Simulation summary

* Mo3WReS9Te [Cm]: r²SCAN density of states within about 0.4 eV of the Fermi level 0.377 states/eV per atom, spin polarisation near the Fermi level 10.37 %, largest spin moment on one atom 0.438 μB
* La2Rh3PdGa4 [C222]: r²SCAN density of states within about 0.4 eV of the Fermi level 0.594 states/eV per atom